We ran r²SCAN on an O atom (bonded to 1 Ga and 3 Zn; 2.88 Å from the defect) at an O vacancy holding one H (charge +1; as H on metal; the missing O was bonded to 1 In, 1 Ga and 2 Zn; nearest metals Ga at 2.0 Å, Zn at 2.2 Å, Zn at 2.4 Å, In at 3.0 Å and Ga at 3.1 Å) in a-InGaZnO4 (remark: such values missed their lab check; a learned potential made the glass) and found that its ¹⁷O QCC (C_Q) is 1.48 MHz and its asymmetry ηQ of the quadrupole coupling tensor is 0.68.